Simulation summary

Within r2SCAN, Sr2PtGa3 (space group P-6m2) is found to have a mean interband ε2 from 800 to 2500 nm of 14. Pt5Ag (space group P4/mmm) was studied in r2SCAN, where its mean interband ε2 from 800 to 2500 nm equals 66. Within r2SCAN, La2CuGa3 (space group Pmm2) is found to have a mean interband ε2 from 800 to 2500 nm of 34. Within r2SCAN, V2FeAl (space group I4/mmm) is found to have a mean interband ε2 from 800 to 2500 nm of 40. LaAu3Al2 (space group Cmcm) was studied in r2SCAN, where its mean interband ε2 from 800 to 2500 nm equals 34. Pd8PTe2 (space group C2/m) was studied in r2SCAN, where its mean interband ε2 from 800 to 2500 nm equals 36. Within r2SCAN, BaRhPt (space group Imma) is found to have a mean interband ε2 from 800 to 2500 nm of 33. Within r2SCAN, ZrTi2Ga5 (space group I4/mmm) is found to have a mean interband ε2 from 800 to 2500 nm of 26. Within r2SCAN, NdNi2Sb2 (space group P4/nmm) is found to have a mean interband ε2 from 800 to 2500 nm of 32. MgCoSi (space group Pnma) was studied in r2SCAN, where its mean interband ε2 from 800 to 2500 nm equals 32. La3Pd5 (space group P-62m) was studied in r2SCAN, where its mean interband ε2 from 800 to 2500 nm equals 34. Within r²SCAN+rVV10, Ba2MnS4 (space group I4/mmm) is found to have a mean interband ε2 from 800 to 2500 nm of 4.5. Ba2Sr3Al5Ge (space group P-6m2) was studied in r2SCAN, where its mean interband ε2 from 800 to 2500 nm equals 28. Within r²SCAN+rVV10, Y6AuTe3Se2 (space group C2/m) is found to have a mean interband ε2 from 800 to 2500 nm of 22. MgHfSn2 (space group R-3m) was studied in r2SCAN, where its mean interband ε2 from 800 to 2500 nm equals 19. Hf5Si3 (space group I4/mcm) was studied in r2SCAN, where its mean interband ε2 from 800 to 2500 nm equals 34. Within r2SCAN, Ba4Pt3Ga (space group Pmm2) is found to have a mean interband ε2 from 800 to 2500 nm of 18. Within r²SCAN+rVV10, Y4AuTeSe2 (space group P2/m) is found to have a mean interband ε2 from 800 to 2500 nm of 22. TaW4Mo3 (space group Pmmm) was studied in r2SCAN, where its mean interband ε2 from 800 to 2500 nm equals 30. Pt3AuZn2 (space group P4/mmm) was studied in r2SCAN, where its mean interband ε2 from 800 to 2500 nm equals 18. CuTa2Te4 (space group Pm) was studied in r2SCAN, where its mean interband ε2 from 800 to 2500 nm equals 16. Zr2N (space group P42/mnm) was studied in r2SCAN, where its mean interband ε2 from 800 to 2500 nm equals 23. Within r2SCAN, Cu2Ag5Au5 (space group C2/m) is found to have a mean interband ε2 from 800 to 2500 nm of 21. Within r2SCAN, La3PtAl3Ge2 (space group P-62m) is found to have a mean interband ε2 from 800 to 2500 nm of 19.